Calculated properties

At the r2SCAN+rVV10 level, a single iridium adatom at the B-type step edge, with its triangular microfacet, on hafnium (0001) (remark: this method missed its lab check on barriers; the adatom is metastable, as it's lower once it enters or rearranges the surface; the program warned about an electronic state; the slab's magnetism may be an artefact) shows a step-descent barrier by hopping, from the upper step edge of 2.028 eV, an excess energy of the hop-down transition state over the terrace-hop transition state of 1.552 eV, a push-out barrier for step descent, from the upper edge of 0.572 eV and an ES barrier for descent by exchange, E_saddle(step) − E_saddle(terrace) of 0.096 eV.